* (100)-oriented AuSnSb2 surface (Cmmm), t_film = 5.9 Å: HSE06 (remark: doubtful: it includes the strain energy of another functional's geometry) specific surface energy 0.2 J/m²
* CaNiSb2 (P4/nmm), (100) surface, 8.6 Å film: PBEsol specific surface energy 0.7 J/m²
* (10-10)-oriented SrPd2Ga surface (P6_3/mmc), t_film = 3.8 Å: PBEsol specific surface energy 1.3 J/m²
* (110)-oriented Pt5Ge surface (C2/m), t_film = 4.5 Å: PBEsol specific surface energy 1.7 J/m²